We ran DFT-PBEsol on zinc blende AlP and found that its Vickers hardness (empirical estimate) is 6.909 GPa, its longitudinal speed of sound in a polycrystal is 7.932 km/s, its transverse speed of sound in a polycrystal is 4.412 km/s and its elastic Debye temperature is 534.7 K. As measured, it has a Vickers hardness of 9.4 GPa (zincblende) and a Debye temperature of 687 K (300 K).
When InSb is calculated with optB86b-vdW (remark: doubtful), the Vickers hardness (empirical estimate) is 2.798 GPa, the longitudinal speed of sound in a polycrystal is 3.414 km/s, the transverse speed of sound in a polycrystal is 1.832 km/s and the elastic Debye temperature is 185.2 K. Experimentally, it has a microindentation hardness of 225 kgf/mm², a longitudinal speed of sound of 3.7 km/s, a transverse speed of sound of 1.91 km/s (293 K) and a Debye temperature of 203 K (referred to 0 K).
When zinc-blende GaP in F-43m is calculated with GFN1-xTB (tight binding), the Vickers hardness (empirical estimate) is 5.958 GPa, the longitudinal speed of sound in a polycrystal is 5.717 km/s, the transverse speed of sound in a polycrystal is 3.261 km/s and the elastic Debye temperature is 382.0 K. Experiment gives it a Knoop hardness of 945 kgf/mm² (zincblende), a longitudinal speed of sound of 6.32 km/s (298 K), a transverse speed of sound of 3.75 km/s and a Debye temperature of 446 K (sphalerite).
We ran PET-MAD-S 1.6 (machine-learned potential) on GaSb and found that its Vickers hardness (empirical estimate) is 4.339 GPa, its longitudinal speed of sound in a polycrystal is 3.976 km/s, its transverse speed of sound in a polycrystal is 2.286 km/s and its elastic Debye temperature is 246.3 K. In the lab, GaSb (F-43m) shows a microindentation hardness of 4.48 GPa, a longitudinal speed of sound of 4.3 km/s, a transverse speed of sound of 2.52 km/s and a Debye temperature of 270 K (sphalerite, at 80 K).